First-principles data

Compound & Symmetry & Case & Functional & Result \\
\hline
CaRh6As4 & P-6m2 & neutral point defect V_{As} (6-fold site), pure-element reservoirs, 33-atom supercell & DFT (r2SCAN) & defect formation enthalpy ΔHf 2.8 eV \\
Al4AsSb3 & I-42m & point defect Sn_{Al} (site 1 of 2), substituted fraction x = 1/16 & hybrid DFT (HSE06) & calculated largest Eg near the Fermi energy 1.030 eV; calculated energy gap between occupied and unoccupied states 0.000 eV \\
CsKLi2Cd2O4 & Cm & - & vdW-DF-C09 & volume 16 Å³/atom \\
MnFe3PtNi3 & P4mm & (110) facet, 3.7 Å thin film & SevenNet-0 (machine-learned potential) & surface energy σ 1.5 J/m2 \\